Calculated properties

## monoclinic Rb2HgI4 in #4
r2SCAN+rVV10 results
density ρ: 4.69 g/cc
cohesive energy: 2.31 eV atom⁻¹

## hexagonal Hf2FeP2 in #194
r2SCAN results
density ρ: 10.12 g/cc
E_compound − E_competing phases: 127 meV atom⁻¹
cohesive energy: 5.85 eV atom⁻¹
electronic density of states at the Fermi level N(E_F): 0.49 per eV per atom